crystal	space group	system	functional	remark	lowest principal value of the elastic dipole difference, saddle point minus orientation-averaged ground state (positive = expansive) [eV]	intermediate principal value of the saddle-point elastic dipole tensor relative to the orientation-averaged ground state (positive = expansive) [eV]	largest principal value of the saddle-point elastic dipole tensor relative to the orientationally averaged ground-state dipole tensor (positive for lattice expansion) [eV]
fcc Ni	-	migration of the fluorine interstitial, path: the lowest for long-range travel	RPBE	a loosely converged saddle; this method missed its lab check	-0.7	-0.6	-0.5
4H-SiC	-	migration of the chromium interstitial, path: the lowest for long-range travel within one plane, charge 0	DFT-r2SCAN	a change of spin could lower the barrier; the supercell may bias an open shell's anisotropy; not checked against measurements	-2.3	3.3	40.2
monoclinic ZrO2	P21/c	Mn migration by the interstitial mechanism, path: the lowest for long-range travel along one line, charge +3	DFT-HSE06	a rival form or path lies close; the supercell may bias an open shell's anisotropy; not checked against measurements	-1.0	10.1	20.1
zinc-blende Si0.5Ge0.5	-	migration of the zinc interstitial, an ordered alloy, path: the lowest for long-range travel, charge 0	DFT-HSE06	not checked against measurements	-8.8	6.2	6.2
ordered Hf0.5Zr0.5O2	Pc	migration of the bromine interstitial, an ordered alloy, path: the lowest for long-range travel along one line, charge +1	DFT-PBEsol	a rival form or path lies close; not checked against measurements	-14.6	-6.2	15.4
o-HfO2	Pca21	oxygen-vacancy-assisted migration of oxygen-site nitrogen, path: the lowest for long-range travel along one line, charge +1	DFT-PBEsol	a rival form or path lies close; not checked against measurements	-12.1	7.8	11.2
beta-Si3N4	-	migration of the hydrogen interstitial, path: the lowest for long-range travel along one line, charge -1	DFT-r2SCAN	not checked against measurements	-13.8	-8.0	1.0
zinc-blende GaAs	-	gallium-vacancy-assisted migration of gallium-site germanium, path: the lowest for long-range travel, charge -2	DFT-r2SCAN	this method missed its lab check	-3.8	-0.5	6.1
tetragonal rutile SnO2	-	oxygen-vacancy-assisted migration of oxygen-site nitrogen, path: the lowest for long-range travel along one line, charge +1	DFT-HSE06	a rival form or path lies close; not checked against measurements	-11.3	1.6	5.6
cubic BN	-	migration of the zinc interstitial, path: the lowest for long-range travel, charge +2	DFT-r2SCAN	a rival form or path lies close; not checked against measurements	-8.1	-0.3	19.8
hexagonal La2O3	P-3m1	migration of the antimony interstitial, path: the lowest for long-range travel within one plane, charge -1	DFT-HSE06	not checked against measurements	1.3	2.8	12.4
alpha-Al2O3	R-3c	Cu migration by the interstitial mechanism, path: the lowest for long-range travel, charge +2	DFT-HSE06	the supercell may bias an open shell's anisotropy; not checked against measurements	1.7	5.7	15.2
Si2N2O	Cmc21	Cu migration by the interstitial mechanism, path: the lowest for long-range travel along one line, charge +1	DFT-r2SCAN	not checked against measurements	3.8	3.9	8.1
C54 TiSi2	-	titanium-vacancy-assisted migration of titanium-site aluminum, path: the lowest for long-range travel within one plane	RPBE	a rival form or path lies close; not checked against measurements	-1.3	11.3	14.7
MgO	Fm-3m	Ga migration by the vacancy mechanism, path: the lowest for long-range travel, on Mg's site, paired with a vacancy of Mg, charge -1	DFT-r2SCAN	a rival form or path lies close; not checked against measurements	-2.5	0.2	14.8
MnP-type NiSi	Pnma	migration of the carbon interstitial, path: the lowest for long-range travel along one line	DFT-r2SCAN	a rival form or path lies close; not checked against measurements	-6.4	-2.5	15.1